DFT results

SiO₂ (amorphous, surface OH: 4.1 nm⁻²), band of the Si-O stretch of OH bonded to Si (mixed with the bend of OH bonded to Si; motion of the slab's own bonds; the lower in wavenumber of 2 such; one mode per cell) at the reacting site before the step O-H* + (O)2MoCl3* → (O)3MoCl2* + HCl (earlier: MoCl5 binds at O-H and loses Cl as HCl, then the grafted group loses Cl as HCl to another O-H), in-plane cell area of 1.5 nm² by rev-vdW-DF2 (remark: such values missed their lab check in r2SCAN+rVV10; one small patch, and a learned potential made the glass) → harmonic wavenumber 850 cm-1
H-transfer step from adsorbed CH₃C(O)₂CHC(CH₃)O to the Ir(100) surface, CH₃C(O)₂CHC(CH₃)O* → CH₃C(O)₂CHC(CH₂)O* + H* by harmonic transition-state theory on optB88-vdW//rev-vdW-DF2 (remark: the same calculation in rev-vdW-DF2 missed its lab check on barriers) → log10 of the forward rate constant in s⁻¹ (200 °C) 9.3, log10 of the forward rate constant in s⁻¹ (300 °C) 10.0, log10 of the forward rate constant in s⁻¹ (400 °C) 10.5, log10 of the backward rate constant in s⁻¹ (300 °C, per site at unit coverages) 3.5
cubic yttrium oxide [Ia3̄], interstitial O, total spin moment of 1 μB in the +1 charge state and 0 μB in the 0 charge state by HSE06 hybrid DFT (remark: such values missed their lab check) → effective phonon energy (charge +1, along the +1/0 configuration coordinate) 26 meV, relaxation energy (charge 0, from the geometry of charge +1) 1.61 eV, Huang Rhys factor (charge 0, from the geometry of charge +1) 45, effective phonon energy (charge 0, along the +1/0 configuration coordinate) 32 meV, emission width at 0 K (electron capture at charge +1) 0.53 eV
bare Ta(110), ordered monolayer of the carboxylic acid C19H38O2 (R-COOH → RCOO* + ½ H2, R = octadecyl), 3.72 molecules per nm², 2 per cell by rev-vdW-DF2 (remark: this kind of calculation missed its lab check; such changes were mostly too negative; a carboxylate has bent over, and binds through its carbon too) → change in work function on coating -1.32 eV
amorphous In-Ga-Zn oxide (In:Ga:Zn = 5:1:6), In atom (bonded to 5 O; to 6 O without the defect; 3.50 Å from the defect) at interstitial H (charge -1; as H on metal; nearest metals In at 1.8 Å, In at 1.9 Å, In at 2.8 Å, Ga at 3.1 Å and In at 3.5 Å) by r2SCAN meta-GGA (remark: such values missed their lab check, which had only other elements; a learned potential made the glass; usually not the lowest form at this charge; includes a lasting rearrangement of the glass) → quadrupole coupling C_Q of ¹¹⁵In 195 MHz, field-gradient asymmetry η 0.51
BN in the cubic F-43m structure with 6.25% of the N atoms replaced by C (5.3×10²¹ cm⁻³), periodic dopants in charge state q = 0, undoped lattice parameters from r2SCAN, w/o SOC by TASK on r2SCAN geometries (remark: the same calculation in HSE06 missed its lab check; the mass is rough, as the band is strongly mixed) → optical effective mass of the holes 0.744 m_e, unscreened plasma energy 3.14 eV
Y_Mo substitutional defect in amorphous MoN, averaged over sites by PBEsol on r2SCAN geometries (remark: not checked against measurements; a learned potential made the glass; the glass settled further at some sites) → substitution energy (against bulk Y and bulk Mo) -1.02 eV
amorphous In-Zn oxide (In:Zn = 5:1), O atom (bonded to 4 In; to 3 In without the defect; 2.63 Å from the defect) at an O vacancy holding two H (charge 0; as two H on metals; the missing O was bonded to 3 In; nearest metals In at 2.0 Å, In at 2.1 Å, In at 2.2 Å, In at 3.3 Å and Zn at 3.3 Å) by r2SCAN meta-GGA (remark: not checked against measurements; a learned potential made the glass; with the core hole its sign may differ) → initial-state O 1s binding-energy shift (relative to its element's mean in the defect-free film) 0.19 eV, initial-state O 1s binding-energy shift (relative to the same atom without the defect) -0.30 eV
In/W(100) (single adatom) by r2SCAN+rVV10 (remark: this method missed its lab check on metal adatoms; the program warned about an electronic state; the slab's magnetism may be an artefact) → adsorption energy from the free atom (negative if bound) -4.053 eV
α-alumina [R3̄c], complex of substitutional Hf on the Al site and substitutional Hf on the Al site, charge 0, spin 1, about Ci symmetry, nucleus: O with 2 Al at 1.77 to 1.86 Å and 2 Hf at 2.07 to 2.11 Å, 2.07 Å from the atom with the most spin, mean of 2 alike by DD-PBE0 on HSE06 geometries (remark: the ground state is unsure; the sign means little, as η is near 1) → quadrupole coupling eQVzz/h of ¹⁷O -1.85 MHz
hafnon (hafnium silicate), complex of an interstitial H atom and a Si antisite on the Hf site, charge +1, atom: O with 1 H at 1.00 Å, 1 Si at 1.66 Å and 1 Hf at 2.38 Å, 1.0 Å from the defect by r2SCAN meta-GGA → Bader charge of O (ground state) -1.50 e, change in the Bader charge of O (from the perfect crystal) -0.02 e
wurtzite ZnO [P63mc], Cu on Zn's site next to Ga on Zn's site, charge +1, spin 1/2, about C1 symmetry, nucleus: Cu with 4 O at 1.91 to 2.20 Å, part of the defect and with the most spin by DD-PBE0 on HSE06 geometries (remark: transition-metal guests' couplings missed their lab check; the orbital term is left out, and may be large) → axial ⁶³Cu hyperfine coupling b (A∥ = a + 2b) -285 MHz
bare TiC(100), ordered monolayer of the carboxylic acid C13H26O2 (R-COOH → RCOO* + ½ H2, R = dodecyl) by optB88-vdW on rev-vdW-DF2 geometries (remark: not checked against measurements; a small difference, which magnifies errors) → reaction energy per added molecule (on going from 3.57 to 4.29 per nm², negative if favourable) -2.7 eV, reaction energy per added molecule (on going from 4.29 to 5.36 per nm², negative if favourable) -2.1 eV
Ta5N6 [P63/mcm], C trapped at a vacancy of N, C next to 5 Ta and 1 N, including the vacancy's formation, C taken from CH4 with release of H2, removed N referred to the pure element by PBEsol on rescaled r2SCAN geometries (remark: not checked against measurements; the real crystal is probably full of vacancies, unlike this ideal one) → solution energy (without zero-point energy) 2.61 eV, solution energy (with zero-point energy from r2SCAN) 2.09 eV
silicon-I, interstitial Ru atom, neutral defect with 2 unpaired electrons, concentration 1 × 10²⁰ cm⁻³ by HSE06 (partly with r2SCAN force constants) + T-matrix and Boltzmann transport (remark: the same calculation in r2SCAN missed its lab check; leaves out scattering by the defect's spin or reorientation; from a small supercell, whose images affect the defect strongly) → lattice thermal conductivity at 300 K (free paths limited by boundaries to 20 nm) 13.2 W/(m K), lattice thermal conductivity at 300 K (free paths limited by boundaries to 100 nm) 24.6 W/(m K), lattice thermal conductivity at 300 K (free paths limited by boundaries to 1000 nm) 37.2 W/(m K)
HBr adsorbed on the bare (111) surface of Ge in a (2×2) adatom plus rest-atom reconstruction, molecular adsorbate, areal density 0.60 nm⁻² by r2SCAN+rVV10 (remark: at best metastable, as a reacted form is lower in r2SCAN+rVV10) → deformation energy of the surface 0.03 eV, deformation energy of the adsorbate 0.08 eV, interaction energy of the deformed adsorbate and surface -0.47 eV, nonlocal dispersion term of the adsorption energy -0.12 eV, zero-point energy change on adsorption 0.01 eV, highest harmonic wavenumber of the adsorbate 1700 cm-1